Computed values

* the reaction SiF2* → SiF* + F* on Si-terminated tetragonal WSi2(112): rev-vdW-DF2 (remark: this method missed its lab check; the surface itself rearranges) activation barrier from the adsorbed reactant 0.70 eV, energy of the transition state relative to the gas-phase reactant -1.15 eV
* SiCl transfer from adsorbed cyclo[CH(SiCl)CHCHCHCH] to the Si-terminated (011) surface of MnP-type RhSi (indexed with b < a < c) to leave adsorbed Cp: rev-vdW-DF2 (remark: this method missed its lab check) activation barrier from the adsorbed reactant 0.69 eV
* CH₃* → CH₂* + H* step on the Si-terminated PtSi(011) slab (axes b < a < c): RPBE//rev-vdW-DF2 activation barrier from the adsorbed reactant 2.07 eV
* cleavage of CH₂CO* into CH₂* and CO* on δ-Ni₂Si(100) terminated by Ni (axis convention b < a < c): r²SCAN+rVV10//rev-vdW-DF2 (remark: the same calculation in rev-vdW-DF2 missed its lab check) activation barrier from the adsorbed reactant 0.17 eV, energy of the transition state relative to the gas-phase reactant -1.48 eV